We ran r²SCAN on NaPuMo2O8 (I-4) and found that its modulus of elasticity in shear is 34.6 GPa, its Young's modulus E is 89.9 GPa, its Poisson ratio (ν) is 0.30, its crystal density is 6.15 g/cc, its incompressibility K is 74.0 GPa and its universal elastic anisotropy index is 0.57. When CrP$_{2}$O$_{7}$ (C2) is calculated with r²SCAN+U, the atomic volume is 10.9 A^3/atom.